La2Au4ZnGa3 (space group C222), Y substituting for La, 1 in 6 by SG4 (remark: doubtful: it includes the strain energy of another functional's geometry) → energy of substitution 0.34 eV
Cd3 Mg3 S2 Se4 (space group Cm), neutral antisite S on the Se sublattice (S_Se) (site 2 of 4), 36-atom supercell, elemental reference states by r²SCAN+rVV10 → defect formation enthalpy ΔH_f -0.37 eV
Eu1 O4 V1 (0 0 1) surface (space group I41/a), t_film = 8.5 Å by HSE06 → theoretical band gap 2.75 eV
Cd4 Hg1 S7 Zn2 (space group Cm), substitutional Sb on the S site (Sb_S) (site 3 of 7), substitution level 1/21 by PBEsol → energy of substitution 2.69 eV